Simulation summary

compound & symmetry & theory & maximum spin magnetic moment on a single atom [Bohr magnetons] \\
\hline
PbMn$_3$O$_7$ (lead manganese oxide) & P2$_1$/m, #11 & PBE+U & 3.470 \\
Cs4CdNi3F12 & R-3m & r2SCAN & 1.760 \\